First-principles data

We ran r2SCAN on a (101)-oriented surface of CoCaAsH (space group P4/nmm) and found that its specific surface energy is 0.96 J/m².
We ran r2SCAN on TbNi2In intermetallic (space group Pmma) and found that its average vacancy-set energy is 1.24 eV.